Formula; Space group; Case; Functional; Remark; Result
W(001)/o-Hf₀.₅Zr₀.₅O₂/W(001) capacitor; -; "W atom (bonded to 1 O at 2.09 Å, 6 W at 2.50 to 3.14 Å and 1 La at 3.41 Å; bonded to the added La; in the electrode's outer plane that the polarization points towards) at La on Hf's site (2.4 Å into the orthorhombic Hf0.5Zr0.5O2 from the electrode's outer plane that the polarization points towards) in a stack"; r²SCAN; one small model of the interface; Bader charge of W (ground state) 0.10 e
AlN(101̄0) with one NH₂ adsorbed at each top-layer Al site and one H at each top-layer N site; -; "C atom (bonded to 3 H and Ga; C-Ga 1.98 Å) of intact adsorbed GaMe3, at a coverage of 1.08/nm²"; r2SCAN+rVV10; -; "bond length C-H 1.09 Å; height above the adsorbate-free surface's top heavy atom 3.2 Å"
gaseous NbCl5(NCMe); -; name: (acetonitrile)pentachloroniobium; ωB97M-V//ωB97X-D3(BJ); -; "Nb 4d share of the extra electron's orbital in the fragmented anion 67 %; Cl 3p share of the extra electron's orbital in the fragmented anion 27 %; share of the extra electron's orbital in the fragmented anion that lies outside the free atoms' occupied shells 6 %; root-mean-square radius of the extra electron's orbital in the fragmented anion 1.6 Å"
amorphous multicomponent oxide with In, Ga and Zn cations in a mole ratio of 1:4:1; -; Ga atom (bonded to 5 O at 1.85 to 1.97 Å), defect-free quenched configuration #4; r²SCAN; "such values missed their lab check; a learned potential made the glass"; "quadrupole coupling C_Q of ⁷¹Ga 13.3 MHz; field-gradient asymmetry η 0.15"
the reaction Ir(C2H4)(acac)* → Ir(acac)* + C2H4* on Ir(100); -; acac: acetylacetonate; optB88-vdW//rev-vdW-DF2; this method puts whole depositions too far uphill; reaction energy (each species adsorbed separately) -0.01 eV
HfSiO₄ (hafnium(IV) silicate); No. 141; hydrogen-yttrium pair (Hᵢ–Y_Hf), charge -1, spin 1/2, about C1 symmetry, nucleus: Si with 4 O at 1.62 to 1.65 Å, 1.87 Å from the atom with the most spin; r2SCAN on HSE06 geometries; this charge is never the stable one; net spin on the atom (in its Voronoi cell) 0.000 electrons
ZnO (P63mc) at a doping level of 2.6×10²¹ cm⁻³ (6.25% substitution of Zn by Ti); -; neutral dopant superlattice, lattice fixed at the undoped r2SCAN value, C_s site, without SOC; LAK on r2SCAN geometries; "not checked against measurements; another form is close in energy, and other methods may prefer it"; "band velocity relative to the undoped band's (corrected for the array's band folding, at the Fermi surface) 0.96; spectral weight kept by the unfolded band (at the Fermi surface) 92 %; share of the band on Ti (at the Fermi surface) 5.6 %; share of the band on the replaced atom before doping (at the Fermi surface) 2.7 %"
shorted metal-ferroelectric-metal structure of Pca2_1 Hf₀.₅Zr₀.₅O₂(001) with Ti-terminated TiN(111) as top and bottom electrodes; -; 8 cation planes thick, ordered alloy, rock-salt TiN strained to fit the film, abrupt single-domain model, polarization counted from cubic fluorite, with 1/2 O removed and 1/2 F added for each outermost cation at its top interface, polarized toward the top interface, at the interface that the polarization points away from; r2SCAN+rVV10; not checked against measurements; "distance from the film's outermost cations to the electrode's first plane 2.78 Å; buckling of the electrode's first plane 0.16 Å; Bader charge of the nearer half of the electrode 6.12 e/nm²; mean Bader charge of the film's outermost O -1.40 e; greatest height of the film's O beyond its outermost cations 1.67 Å"
clean Mo(110); -; band of the antisymmetric W-C stretch of C bonded to O and W (one mode per cell) at the reacting site after the step W(CO)6 → W(CO)5* + CO*, cell area 1.1 nm²; GGA-PBEsol; "not checked against measurements; the product may have lower forms"; infrared intensity (per cell, field normal to the surface) 0.6 km/mol
single Cr atom adsorbed on Si(111) with a monolayer of F (one atop each top-layer Si atom); -; -; GGA-PBEsol; "the same calculation in r2SCAN+rVV10 missed its lab check on metal adatoms; an idealized termination"; adsorption energy from the free atom (negative if bound) -1.576 eV
monoclinic zirconium(IV) oxide; -; germanium-carbon pair (Ge_Zr–C_O), charge +1, spin 1/2, on the O site with 4 Zr at a mean 2.21 Å, about C1 symmetry, nucleus: Zr with 7 O at 2.01 to 2.43 Å, 3.39 Å from the atom with the most spin; r2SCAN on HSE06 geometries; "this charge is never the stable one; the isotropic part is numerically unsure by about 3 MHz; the isotropic part lacks core polarization; in a test radical the isotropic part was over 25% off the all-electron value"; isotropic ⁹¹Zr hyperfine coupling a -5.85 MHz
substitutional La on the Mo site in amorphous MoN; -; site-averaged; r²SCAN; "not checked against measurements; a learned potential made the glass"; substitution energy (against bulk La and bulk Mo) -0.31 eV